{"formula": "cubic aluminum(111)/monoclinic PbTi3O7(001) stack", "xc": "r2SCAN+rVV10", "shortest distance across [Å]": 1.73, "interface dipole [eV]": 0.50}
{"formula": "amorphous alumina covered by crystalline HfSc, with 7 interfacial O atoms per nm²", "xc": "r2SCAN meta-GGA", "remark": "a learned potential made the glass", "work function of the parted electrode [eV]": 3.483, "unrelaxed work of separation [J/m²]": 2.768}
{"formula": "tetragonal iron platinum (001)/tetragonal manganese(II) fluoride (100) stack", "xc": "r2SCAN+rVV10", "shortest distance across [Å]": 1.99, "interface dipole [eV]": -0.22}
{"formula": "nickel on top of diamond(001)", "experiment": "Ni on C (diamond): Schottky barrier for electrons = 4.3 eV (film, (111) face, approximate; P-doped homoepitaxial, oxygen-terminated surface, Fermi level pinned, C-V), Schottky barrier for holes = 1.6 eV (film, (111) face, 300 K, B-doped homoepitaxial, oxygen-terminated surface, C-V)", "xc": "r2SCAN with HSE06 band edges", "remark": "this method failed its lab check", "electron barrier [eV]": 4.44, "hole barrier [eV]": 0.86}
{"formula": "β-AlGaO3/β-Al1.5Ga0.5O3 interface, (001) orientation, at the in-plane lattice constant of β-AlGaO3", "xc": "a dielectric-dependent hybrid+SOC", "remark": "this method failed a lab check: barrier for holes", "hole barrier from the first layer into the second [eV]": 0.181}
{"formula": "W dissolved in Mo at 900 K", "xc": "r2SCAN meta-GGA", "free energy of segregation to grain boundaries [eV]": -0.022, "segregation energy at the deepest site [eV]": -0.041, "volume added per dissolved atom [Å³]": 0.268}
{"formula": "Ru2Si on top of silicon(001), with interfacial B", "xc": "r2SCAN meta-GGA", "interface energy [J/m²]": 0.10}
{"formula": "silica(001) (I-42d)/tetragonal molybdenum dioxide (001) stack", "xc": "r2SCAN+rVV10", "remark": "this method missed its lab check", "static permittivity of the film along the normal": 4.03}
{"formula": "F-43m BP(100) on Ia-3 Sc2O3(100)", "xc": "r2SCAN+rVV10", "work of separation [J/m²]": 2.20, "shortest distance across [Å]": 1.31, "interface dipole [eV]": 2.46}
{"formula": "Hf2Ni on top of β-Ga2O3(100)", "xc": "r2SCAN meta-GGA", "interface energy [J/m²]": -3.64}
{"formula": "TiIr3 on top of zinc oxide (0001)", "xc": "r2SCAN with HSE06 band edges", "remark": "this method failed its lab check", "electron barrier [eV]": -0.46, "hole barrier [eV]": 2.95}
{"formula": "amorphous silica covered by Al3Os", "xc": "r2SCAN with HSE06 band edges", "remark": "a learned potential made the glass; doubtful", "hole barrier [eV]": 5.264}
{"formula": "silver(001)/palladium silicide (0001)", "xc": "r2SCAN+rVV10", "work of separation [J/m²]": 2.31, "work of adhesion (at most twice the metal's surface energy) [J/m²]": 2.31, "contact angle [degrees]": 38, "spacing [Å]": 1.87}
{"formula": "amorphous Si1O1.22N0.52 on monolayer WS2", "xc": "dielectric-dependent PBE0", "remark": "a learned potential made the glass; this method failed its lab check", "calculated insulator gap [eV]": 6.575}
{"formula": "vanadium disilicide on top of silicon(111), with interfacial Pt", "xc": "r2SCAN meta-GGA", "interface energy [J/m²]": 1.14}
{"formula": "WS2 on MoSi2N4", "xc": "r2SCAN+rVV10 with HSE06 band edges", "remark": "this method failed a lab check: barrier for holes", "hole barrier from the lower sheet into the upper [eV]": -0.136}
{"formula": "trimolybdenum silicide on top of O-terminated diamond(111)", "xc": "r2SCAN with HSE06 band edges", "remark": "this method failed its lab check", "electron barrier [eV]": 3.40, "hole barrier [eV]": 1.90}
{"formula": "P63/mmc Ta2GaC(0001) on Fm-3m ZrO2(111)", "xc": "r2SCAN+rVV10 with HSE06 band edges", "remark": "this method failed a lab check: a barrier's change between two metals on one substrate", "electron barrier [eV]": 0.99, "hole barrier [eV]": 4.01}
{"formula": "amorphous zirconia covered by Sc3Nb", "xc": "r2SCAN meta-GGA", "remark": "a learned potential made the glass", "work function of the parted electrode [eV]": 3.153, "unrelaxed work of separation [J/m²]": 4.316}
{"formula": "cubic iridium(100)/cubic chromium nitride (100)", "xc": "r2SCAN+rVV10 with HSE06 band edges", "remark": "this method failed a lab check: a barrier's change between two metals on one substrate", "electron barrier [eV]": 0.25, "hole barrier [eV]": 1.37}
{"formula": "Pd3Sn on top of gallium antimonide (110)", "xc": "r2SCAN with HSE06 band edges", "remark": "this method failed its lab check", "electron barrier [eV]": 0.43, "hole barrier [eV]": 0.10}
{"formula": "amorphous Al1O1.29N0.14 on 4H-SiC", "xc": "r2SCAN with hybrid band edges", "remark": "a learned potential made the glass; this method failed a lab check: barrier for electrons", "electron barrier [eV]": 0.961}
{"formula": "cubic tantalum nitride (100)/tetragonal strontium hydride bromide (001) stack", "xc": "r2SCAN+rVV10", "remark": "this method failed a lab check: work of separation", "work of separation [J/m²]": 0.12}
{"formula": "tetragonal Si3Ge(112) [diamond structure (110)] on a tetragonal InGaP2(112) [zincblende (110)] substrate", "xc": "r2SCAN+rVV10 with dielectric-dependent hybrid r2SCAN band edges", "remark": "not checked against measurements", "valence offset (film less substrate) [eV]": 0.44, "conduction offset (film less substrate) [eV]": -0.66}
{"formula": "P63/mmc C(0001) on Fm-3m Au(111)", "xc": "r2SCAN+rVV10", "work of separation [J/m²]": 0.51, "shortest distance across [Å]": 3.43, "contact potential [eV]": -0.75}
{"formula": "Zn0.0625Cd0.9375S/indium phosphide interface, (110) orientation, at the in-plane lattice constant of InP", "xc": "HSE06+SOC", "remark": "this method failed a lab check: barrier for electrons", "electron barrier from the first layer into the second [eV]": 0.204}
{"formula": "rhombohedral gallium oxide (01-12) on a monoclinic tantalum pentoxide (100) substrate", "xc": "r2SCAN+rVV10 with HSE06 band edges", "valence offset (film less substrate) [eV]": -0.38, "conduction offset (film less substrate) [eV]": -0.43}
{"formula": "tetragonal lanthanum fluorosulfide (001) on a tetragonal Cu2ZnSiTe4(001) substrate", "xc": "r2SCAN+rVV10 with HSE06 band edges", "valence offset (film less substrate) [eV]": -2.21, "conduction offset (film less substrate) [eV]": -0.73}
{"formula": "tetragonal Ga2AsP(112) [zincblende (110)] on a cubic germanium(110) substrate, fit 2", "xc": "r2SCAN+rVV10 with dielectric-dependent hybrid r2SCAN band edges", "remark": "not checked against measurements", "valence offset (film less substrate) [eV]": -0.82, "conduction offset (film less substrate) [eV]": 0.42}
{"formula": "strontium(111)/magnesium oxide (001)", "xc": "r2SCAN+rVV10 with HSE06 band edges", "electron barrier [eV]": 2.46}
{"formula": "Ag(001) on Y2O3(110) (bixbyite structure)", "xc": "r2SCAN+rVV10 with HSE06 band edges", "electron barrier [eV]": 2.69}
{"formula": "orthorhombic thallium fluoride (100)/cubic gallium nitride (110) stack", "xc": "r2SCAN+rVV10", "work of separation [J/m²]": 0.72, "shortest distance across [Å]": 1.90, "interface dipole [eV]": -1.03}